First-principles data

We ran PET-MAD-S 1.6 (machine-learned potential) on As4Ga2In4NP (C222, no. 21) and found that its shear modulus (Hill average) is 34.27 GPa, its Young's modulus (Hill average) is 88.12 GPa, its highest zone-centre vibration of the computed cell is 456.5 cm⁻¹ and its energy of mixing from In2GaPAs2 and In2GaNAs2 in the I-4m2 structure is -2.775 meV/atom.
When the (100) surface of HfWO4 (P21) (9.8 Å film) is calculated with HSE03, the theoretical band gap is 0.7 eV.